Computed values

At the DFT (r2SCAN) level, Ag on Al's site in ScAl7N8 (Cm) (an ordered alloy, on the 2a site with 4 N neighbours at a mean 1.91 Å) (remark: this charge state isn't settled) shows a net atomic charge of Ag from Bader analysis, defect charge state +2 of 0.87 e.